Simulation summary

Within DD-PBE0 on HSE06 geometries, the point defect Sb_Ga in monoclinic IGZO [No. 10] (Ga and Zn ordered in rows, charge +1, spin 1/2, about Cs symmetry, nucleus: Sb with 5 O at 1.94 to 2.15 Å, part of the defect and with the most spin) (remark: this charge is never the stable one) is found to have a ¹²¹Sb quadrupolar coupling constant CQ of 104 MHz and a net unpaired spin inside the atomic Voronoi polyhedron of 0.292 electrons. Within HSE, the point defect Sb_Al in alpha-alumina (charge -1, spin 1/2, about C3 symmetry, nucleus: Sb with 3 O at 2.08 Å, part of the defect and with the most spin) is found to have a ¹²¹Sb quadrupolar coupling constant CQ of 984 MHz, an EFG asymmetry (Vxx − Vyy)/Vzz of 0.00, a net unpaired spin inside the atomic Voronoi polyhedron of 0.537 electrons, a PAW-sphere s spin population of the atom of 0.004 electrons, a net p-electron spin within the atom's projector augmented-wave sphere of 0.455 electrons and a Nd↑ − Nd↓ in the atom's PAW sphere of 0.009 electrons. Within DD-PBE0 on HSE06 geometries, the (C_i + Sb_Si) complex in c-silicon (charge 0, spin 1/2, about Cs symmetry, nucleus: Sb with 4 Si at 2.57 to 2.67 Å, part of the defect, 3.29 Å from the atom with the most spin) is found to have a ¹²¹Sb quadrupolar coupling constant CQ of -89.4 MHz and a net unpaired spin inside the atomic Voronoi polyhedron of 0.039 electrons. The point defect Sb_Si in α-quartz silica [No. 154] (charge 0, spin 1/2, about C1 symmetry, nucleus: Sb with 4 O at 1.90 to 1.99 Å, part of the defect and with the most spin) was studied in HSE, where its ¹²¹Sb quadrupolar coupling constant CQ equals -209 MHz, its EFG asymmetry (Vxx − Vyy)/Vzz equals 0.87, its net unpaired spin inside the atomic Voronoi polyhedron equals 0.380 electrons, its PAW-sphere s spin population of the atom equals 0.215 electrons, its net p-electron spin within the atom's projector augmented-wave sphere equals 0.063 electrons and its Nd↑ − Nd↓ in the atom's PAW sphere equals 0.023 electrons.